{"compound": "Al2BP2As", "space_group": "P3m1", "system": "neutral B vacancy, 54-atom cell", "method": "r2SCAN", "remark": "doubtful: the result may have an error that comes from the set-up or the analysis", "average outward displacement of the defect's nearest neighbors [Å]": -0.310}
{"compound": "MgRu2Al3", "space_group": "P4/mmm", "method": "PBEsol", "lowest optical phonon frequency at Γ (imaginary shown as negative) [cm⁻¹]": 113.7}
{"compound": "Sn₄PtS₃Se₇", "space_group": "Cm", "system": "free-standing 2D crystal, thickness 1 layer", "method": "HSE06", "calculated bandgap energy [eV]": 1.68}
{"compound": "LiIrPb₂O₆", "space_group": "R3", "system": "gallium substituting for lead (site 2 of 2), sublattice concentration 1/8", "method": "r2SCAN", "ΔE_sub [eV]": -1.01}